{"formula": "Sn_Al at the Σ3 (112)[1-10] STGB in CsCl-type NiAl", "case": "0.80 nm² per solute atom", "xc": "PBEsol", "remark": "not checked against measurements", "E_seg at the most stable segregation site, relative to a substitutional site in bulk NiAl (negative if bound) [eV]": -0.31}